Calculated properties

La2PdGa7 [P4mm]; r2SCAN; width of the hyperbolic frequency range 0.00 eV; mean ε2 over 800–2500 nm (interband only, no Drude term) 55
orthorhombic KTlAgCl$_{4}$ [Cmcm, orthorhombic]; r2SCAN+rVV10; width of the hyperbolic frequency range 0.21 eV; mean ε2 over 800–2500 nm (interband only, no Drude term) 6.4
hexagonal YMg$_{5}$ [P6/mmm, hexagonal]; r2SCAN; width of the hyperbolic frequency range 0.00 eV; mean ε2 over 800–2500 nm (interband only, no Drude term) 38
La4Se3 [R-3m]; r2SCAN+rVV10; width of the hyperbolic frequency range 0.00 eV; mean ε2 over 800–2500 nm (interband only, no Drude term) 29
tetragonal Hf$_{2}$ZrMo [P4/mmm, tetragonal]; r2SCAN; width of the hyperbolic frequency range 0.00 eV; mean ε2 over 800–2500 nm (interband only, no Drude term) 40
Al8Cu4Er [I4/mmm]; r2SCAN; width of the hyperbolic frequency range 0.00 eV; mean ε2 over 800–2500 nm (interband only, no Drude term) 60
DyCuSi [P63/mmc]; r2SCAN; width of the hyperbolic frequency range 0.18 eV; mean ε2 over 800–2500 nm (interband only, no Drude term) 31
hexagonal Ba$_{2}$In$_{6}$Sn$_{3}$ [P$\bar{6}$2m, hexagonal]; r2SCAN; width of the hyperbolic frequency range 0.00 eV; mean ε2 over 800–2500 nm (interband only, no Drude term) 47
orthorhombic La$_{4}$P$_{3}$Cl [Cmmm, orthorhombic]; r2SCAN+rVV10; width of the hyperbolic frequency range 0.00 eV; mean ε2 over 800–2500 nm (interband only, no Drude term) 5.6
monoclinic NiPt$_{6}$Si$_{2}$ [C2/m, monoclinic]; r2SCAN; width of the hyperbolic frequency range 0.00 eV; mean ε2 over 800–2500 nm (interband only, no Drude term) 48
Ba2SrAu6 [P6/mmm]; r2SCAN; width of the hyperbolic frequency range 0.00 eV; mean ε2 over 800–2500 nm (interband only, no Drude term) 13
Sc3Zr2Cu3 [Immm]; r2SCAN; width of the hyperbolic frequency range 0.00 eV; mean ε2 over 800–2500 nm (interband only, no Drude term) 38
tetragonal Pd$_{2}$CuAl [P4/mmm, tetragonal]; r2SCAN; width of the hyperbolic frequency range 0.00 eV; mean ε2 over 800–2500 nm (interband only, no Drude term) 37
orthorhombic Mg$_{5}$Rh$_{6}$Ge [Immm, orthorhombic]; r2SCAN; width of the hyperbolic frequency range 0.00 eV; mean ε2 over 800–2500 nm (interband only, no Drude term) 24
hexagonal Ti$_{4}$ZnSiN$_{2}$ [P$\bar{6}$m2, hexagonal]; r2SCAN; width of the hyperbolic frequency range 0.00 eV; mean ε2 over 800–2500 nm (interband only, no Drude term) 44
anyuiite (AuPb$_{2}$); r2SCAN; width of the hyperbolic frequency range 0.00 eV; mean ε2 over 800–2500 nm (interband only, no Drude term) 52